Simulation summary

- AlGaH<sub>6</sub> (#74): rev-vdW-DF2 (remark: doubtful: it includes the strain energy of another functional's geometry) E<sub>mix</sub> (ref. AlH<sub>3</sub> and GaH<sub>3</sub>, both Fd-3m) 14.10 meV/atom